PBEsol predicts that the (1 0 0) cristobalite-type boron arsenate surface [#82] (4.5 Å film) has a CBM depth below vacuum of 3.7 eV. HSE06@PBE gives the (1 0 0) orthorhombic AlGa₄P₅ surface [#44] (3.9 Å film) a theoretical lowest direct band-gap energy E_dir of 2.748 eV. rev-vdW-DF2 predicts that the (11-20) WC-type niobium nitride surface [#187] (5.8 Å film) has a D(E) averaged from about 0.2 eV below to about 0.2 eV above E_F of 0.610 states/eV per atom. PBE+D3 gives a free-standing 2D crystal of S₂Sn₃Te₄ a D(E) averaged from about 0.4 eV below to about 0.4 eV above E_F of 0.389 states/eV per atom.